| Formula | Space group | Functional | Computed lowest direct energy gap at the G0W0 level including spin–orbit interaction [eV] | Computed energy of the minimum direct gap above Eg in G₀W₀ with SO coupling [eV] |
|---|---|---|---|---|
| LaO(NO₃) | Pmmn | G0W0@r2SCAN (with r2SCAN's spin-orbit coupling added) | 5.45 | 0.00 |
| InAsTe3 | Cmc21 | G0W0@r2SCAN (with r2SCAN's spin-orbit coupling added) | 0.75 | 0.30 |